Formula & Space group & Case & Method & Remark & Result \\
\hline
Cd$_{3}$Zn$_{3}$Se$_{5}$Te & P3m1, no. 156 & Cl-for-Se substitution (site 2 of 5), substitution level 1/15 & HSE06 hybrid DFT & doubtful: it includes the strain energy of another functional's geometry & energy of substitution 1.20 eV \\
Fe$_{3}$Ir & Fm-3m, no. 225 & - & OFR2 & - & density of electronic states g(E) within roughly 0.4 eV on either side of the Fermi level 0.657 states/eV per atom; spin polarization near the Fermi level 0.09 %; max. atomic spin moment m$_{s}$ 2.849 Bohr magnetons \\
ordered CaGa$_{2}$Sn$_{0.75}$Ge$_{0.25}$ & I4/mmm, no. 139 & - & r2SCAN meta-GGA & - & crystal density 5.436 g/cc; average distance from each atom to its closest neighbor 2.982 Å; unit-cell edge length a 8.976 Å; lattice parameter c 8.697 Å; average bond length from Sn to its 12 closest atoms 3.185 Å; average bond length from Ge to its 12 closest atoms 3.016 Å \\
IrRh$_{2}$In$_{3}$ & - & (010)-oriented slab, ~13 Å thick ({110} of the parent cubic lattice), outermost In replaced by Zn & DFT (PBEsol) & - & density of electronic states g(E) within roughly 0.2 eV on either side of the Fermi level 0.456 states/eV per atom \\
BaCu$_{2}$Al & Pmmn, no. 59 & (0 1 0) facet, film 3.5 angstroms in thickness & vdW-DF2 & - & surface formation energy 0.82 J/m^2 \\
Mg$_{4}$La$_{2}$PtPd & Amm2, no. 38 & (0 1 0) facet, film 10.7 angstroms in thickness & HSE06 hybrid DFT & - & vacuum work function 3.19 eV \\
LaZn2As2 & P-3m1 & (11-20) surface, 8.5 Å film & HSEsol & - & density of electronic states g(E) within roughly 0.2 eV on either side of the Fermi level 0.417 states/eV per atom \\
Sr$_{4}$HfCoO$_{8}$ & Cmmm, no. 65 & - & vdW-DF-C09 & - & max. atomic spin moment m$_{s}$ 0.727 Bohr magnetons \\